{"compound": "a-GeSe2", "system": "reaction Se-Se + CH3OH → Se-OCH3 + H-Se of one molecule with one Se-Se bond, single bond picked as typical, 2.34 Å, attacked Se with Se/Ge neighbour counts 1/1, leaving Se with Se/Ge counts 1/1, angle 98° to the bond", "method": "transition-state theory on r²SCAN+rVV10", "remark": "not checked against measurements; a learned potential made the glass; other bonds change too; counted from a lower form of the glass; no tunnelling or back reaction", "log10 per-bond rate (s⁻¹, equilibrated with 1 bar of gas, 400 °C)": -8.5, "log10 per-bond rate (s⁻¹, equilibrated with 1 bar of gas, 900 °C)": -2.9}
{"compound": "amorphous ZrSiO4", "system": "reaction Si-O + NH3 → Si-NH2 + H-O of one molecule with one Si-O bond, at one 1.68 Å bond picked for a low product, with the attacked Si bonded to 4 O, and the leaving O to 1 Si and 2 Zr at angles of 101° and 129° to the bond", "method": "transition-state theory on r²SCAN+rVV10", "remark": "not checked against measurements; a learned potential made the glass; other bonds change too; may be several orders of magnitude too high; the search is unsure in glasses with a metal; no tunnelling or back reaction", "log10 per-bond rate (s⁻¹, equilibrated with 1 bar of gas, 25 °C)": -29.8}